DFT results

compound, symmetry, system, measured, theory, remark, result
Hf2Ge, I4/mcm, -2% biaxial strain in the (001) plane, -, DFT-PBEsol, -, lowest optical phonon at the zone centre (negative if imaginary) 95.72 cm⁻¹
AgMnInTe3, P1, "biaxial ε∥ = +3%, (100) plane", -, r2SCANh, -, largest spin moment on one atom 4.447 μB
tin dibromide (SnBr2), C2/m, uniaxially strained by -1.5% along [100], unstrained SnBr2 (Pnma): density = 4.923 g/cm³, r2SCAN+rVV10, -, lattice constant a 12.96 Å; lattice constant b 4.272 Å; lattice constant c 10.11 Å; density 4.960 g/cm³; mean distance to the nearest neighbour 2.888 Å; shortest distance from Sn to its first shell of neighbours 2.802 Å
Al2InGaN4, Amm2, -, -, HSE12s+SOC, -, volume 11.7 Å³/atom
Sn2Ge5Si, P3m1, uniaxially strained by +3% along [0001], -, optPBE-vdW, without LO-TO splitting, highest zone-center phonon 328 cm-1
ZnCdCu4O6, Pmm2, -, -, DFT-PBEsol, -, bulk modulus 90 GPa
B3PAsSb, Imm2, at a pressure of 6 GPa, -, DFT-r2SCAN, -, longest distance from P to its first shell of neighbours 2.001 Å; change in volume -4.019 %
aluminum(III) oxide (Al2O3), R3m, "biaxial ε∥ = +1.2%, (10-10) plane", "unstrained Al2O3 (α, R-3c): band gap = 8.8 eV (300 K)", GLLB-SC, -, computed smallest direct gap 7.299 eV